{"formula": "amorphous InGaZnO4 of low density (5.24 g/cm³)", "case": "O atom (bonded to 1 Ga and 2 Zn; 2.98 Å from the defect) at an O vacancy holding one H (charge -1; as H on metal; the missing O was bonded to 2 Ga and 1 Zn; nearest metals Ga at 1.7 Å, Ga at 1.8 Å, Zn at 3.1 Å, Zn at 3.3 Å and In at 3.4 Å)", "xc": "LAK on r2SCAN geometries", "remark": "such values missed their lab check; a learned potential made the glass; metals trap two of the electrons, and in HSE06 such forms are almost never as stable as charge +1", "NQCC C_Q for ¹⁷O [MHz]": 4.34}